Computed values

We ran HSE06 on As7Bi8RhS24 (P1) and found that its computed band gap Eg is 1.44 eV. When Gd3O7Ru (Cmc2_1) is calculated with HSE06, the computed direct gap Eg^dir is 2.40 eV. We ran r²SCAN on CGe3Hf3Ta2 (P6_3/mcm) and found that its cell volume per atom is 16.1 Å3/atom. We ran r2SCAN+rVV10 on a CuIn3Sb2Te2(201) slab (Cm) and found that its surface energy γ is 0.51 J m⁻². We ran r2SCAN+rVV10 on Cr3S5Tl (C2/m) and found that its largest local moment is 2.73 μ_B, its μ_0M_s is 0.00 T and its energy gain of the FM state over the most stable alternative spin configuration is -21 meV per magnetic atom. We ran PBEsol on SrNi4As2 (R-3m) and found that its magnetization M is 0.00 Bohr magnetons per atom. When a TiV2(001) slab (I4/mmm) is calculated with the study of adsorption in HSE06+D4 (starting from r2SCAN's structures) (remark: on one of two sides that nearly tie), the E_ads(H) from HSE06+D4 is -0.99 eV and the HSE06-D4 adsorption energy of H relative to that of OH is 0.94 eV. We ran G0W0 from r2SCAN (with r2SCAN's spin-orbit coupling added) on ordered Mg0.8Hg0.2S (R3m) and found that its computed G0W0+SOC direct band gap is 2.66 eV and its lowest direct bandgap relative to the fundamental bandgap (one-shot GW with spin-orbit interaction) is 0.00 eV.